DFT results

With transition-state theory on ωB97M-V//r2SCAN+rVV10, we obtain for trichloro(cyclopentadienyl)hafnium adsorbed on a full inhibitor layer of acetic acid (bound by AcOH + OH* → C2H3O2* + H2O; 6.7 per nm²) on a-HfO$_{2}$ (6.7 OH/nm²) (in-plane cell area 1.19 nm²) (remark: not checked against measurements; one patch of a glass that a learned potential made; with estimated vibrations) an Arrhenius E$_{a}$ for molecular desorption at 250 °C of 1.19 eV, a log10 of the molecular desorption rate constant in s⁻¹ at 150 °C of 5.7, a log10 of the molecular desorption rate constant in s⁻¹ at 250 °C of 8.4 and a log10 of the molecular desorption rate constant in s⁻¹ at 350 °C of 10.2.
With transition-state theory on r2SCAN+rVV10, we obtain for the reaction [C4H10O3P]* + Ru(tmm)(CO)3 → [C4H10O3P]Ru(tmm)(CO)2* + CO (Ru(tmm)(CO)3 = tricarbonyl(trimethylenemethane)ruthenium) at a full inhibitor layer of butylphosphonic acid (bound by BuPO3H2 + OH* → PC4H10O3* + H2O; 4.7 per nm²) on a-Ta$_{2}$O$_{5}$ (4.7 OH/nm²) (1.27 nm² supercell, gas pressure 10 Pa) (remark: not checked against measurements; one patch of a glass that a learned potential made; the separated products may be too high; the slab has a lower form; with estimated vibrations) an E$_{A}$ (Arrhenius) for volatile product desorption at 250 °C of 0.10 eV, a log10 of the prefactor of desorption of the gaseous product in s⁻¹ at 250 °C of 12.6 and a log10 of the desorption rate constant of the gaseous product in s⁻¹ at 250 °C of 11.6.